Calculations on adsorbed SiFI3 on Si-terminated Mo5Si3(110) with rev-vdW-DF2 yield a shortest I–Mo bond length between adsorbate and surface of 2.83 Å, a d(F–Si) in the adsorbate of 1.61 Å and a d_max(Si-I) within the adsorbate of 2.67 Å.